Calculated properties

Crystal; Space group; Functional; Cell volume per atom [A^3/atom]
Ba₂NiP; Imm2; r²SCAN+rVV10; 35.9